Calculated properties

Compound & Space group & Functional & Unit-cell parameter a [Å] & c [Å] \\
\hline
SrGeP₂ & I4̄2d & r²SCAN & 6.961 & 8.028 \\